DFT results

Crystal & Case & Method & Remark & Result \\
\hline
Al(111) (clean surface) & Sn atom (in C6H18N3Sn; bonded to 3 N, and to 2 Al of the surface) of reacted Sn(NMe2)4 (split into C6H18N3Sn (on Al) and C2H6N (on Al)), coverage 0.91 per nm² & PBEsol ΔSCF on r2SCAN+rVV10 geometries & its lab check passed, but had no case like this; its calibration, in a metal, may not carry over; other products may be lower & binding energy of the Sn 3d5/2 photoemission line (zero at the Fermi level, calibrated using one measured line) 484.95 eV \\
amorphous SiO2 with 4.1 OH per nm² & Sn atom (in C6H18N3Sn; bonded to 3 N, and to O of the surface) of the adsorbed product of the step O-H* + Sn(NMe2)4 → O-Sn(NMe2)3* + HNMe2, coverage 0.69 per nm² & PBEsol ΔSCF on r2SCAN+rVV10 geometries & its lab check passed, but had no case like this; one small patch, and a learned potential made the glass; the surface is metastable, as it has a lower form; its calibration, in a metal, may not carry over; the product may have lower forms & Sn 3d5/2 core ionization energy (relative to the vacuum level of the surface with no adsorbate, calibrated using one experimental peak) 492.41 eV \\
Ge(100)-(2×1), with one H on each dimer atom & Sn atom (in C6H18N3Sn; bonded to 3 N, and to Ge of the surface) of the adsorbed product of the step Ge-H* + Sn(NMe2)4 → Ge-Sn(NMe2)3* + HNMe2, coverage 0.78 per nm² & HSE06 ΔSCF on r2SCAN+rVV10 geometries & its lab check passed, but had no case like this; its calibration, in a metal, may not carry over; the product may have lower forms & Sn 3d5/2 core ionization energy (relative to the vacuum level of the surface with no adsorbate, calibrated using one experimental peak) 490.17 eV \\
bare C54-TiSi2(001) & Sn atom (in Cl2Sn; bonded to 2 Cl, and to 2 Si and 2 Ti of the surface) of reacted SnCl4 (split into Cl2Sn (on Si and Ti) and 2 × Cl (on Ti)), coverage 0.64 per nm² & RPBE ΔSCF on r2SCAN+rVV10 geometries & its lab check passed, but had no case like this; the thin slab distorts; the surface is metastable, as it has a lower form; its calibration, in a metal, may not carry over; other products may be lower & binding energy of the Sn 3d5/2 photoemission line (zero at the Fermi level, calibrated using one measured line) 485.24 eV \\
amorphous InGaZnO$_4$ with 6.9 OH groups/nm² & Sn atom (in Br2HOSn; bonded to O and 2 Br, and to 3 O of the surface) of the adsorbed product of the step O-SnBr3* + H2O → O-SnBr2(OH)* + HBr (earlier: SnBr4 binds at O-H and loses Br as HBr), coverage 0.86 per nm² & PBEsol ΔSCF on r2SCAN+rVV10 geometries & its lab check passed, but had no case like this; one small patch, and a learned potential made the glass; the surface is metastable, as it has a lower form; its calibration, in a metal, may not carry over; the product may have lower forms & Sn 3d5/2 core ionization energy (relative to the vacuum level of the surface with no adsorbate, calibrated using one experimental peak) 491.54 eV \\
hydroxylated rutile SnO$_2$(110) (OH_t 4.7 nm⁻², OH_br 4.7 nm⁻²) & surface Sn atom (bonded to 5 O, and to N of the adsorbate; 1.9 Å below the adsorbate-free surface's top heavy atom) beside the adsorbed product of the step OH* + N2H4 → NHNH2* + H2O, coverage 0.78 per nm² & r2SCAN ΔSCF on r2SCAN+rVV10 geometries & its lab check passed, but had no case like this; its calibration, in a metal, may not carry over; the product may have lower forms & Sn 3d5/2 core ionization energy (relative to the vacuum level of the surface with no adsorbate, calibrated using one experimental peak) 492.06 eV \\
Si(100)-(2×1), with one OH and one H on each dimer, and every OH on the same side of the row & Sn atom (in C6H18N3Sn; bonded to 3 N, and to O of the surface) of the adsorbed product of the step O-H* + Sn(NMe2)4 → O-Sn(NMe2)3* + HNMe2, coverage 0.85 per nm² & r2SCAN ΔSCF on r2SCAN+rVV10 geometries & its lab check passed, but had no case like this; the surface is metastable, as it has a lower form; its calibration, in a metal, may not carry over; the product may have lower forms; less sure, as electrons probably drifted into a level that the hole pulls down & Sn 3d5/2 core ionization energy (relative to the vacuum level of the surface with no adsorbate, calibrated using one experimental peak) 491.42 eV \\